DFT results

- (110)-oriented silicon with hydrogen surface termination outside the reaction site, cell's unreacted Si-H bonds (9, held in place) around the step GeH3* → GeH* + H2(g) (at two bonded surface atoms (Si-GeH3 and Si-H)), in-plane cell area of 1.3 nm²: PBEsol Born charges (remark: not checked against measurements; rough, from few k-points) total IR intensity of their stretching modes before the reaction step (electric field normal to the surface) 55 km/mol
- a-SiO$_{2}$ with 4.1 surface OH sites per nm², cell's unreacted O-H bonds (2, held in place) around the step O-H* + SiH3(NiPr2) → O-SiH3* + HNiPr2, in-plane cell area of 1.5 nm²: PBEsol Born charges (remark: not checked against measurements; one small patch, and a learned potential made the glass; the product may have lower forms; rough, from few k-points) combined infrared band strength of their stretches following the step, for polarisation normal to the surface 15 km/mol